Computed values

PBE predicts that OsFeNi₆ [C2/m, No. 12] (biaxially strained by -1.5% in the (001) plane) has a d_max from Os to its first coordination shell of 2.560 Å and an out-of-plane strain normal to (001) of 1.464 %.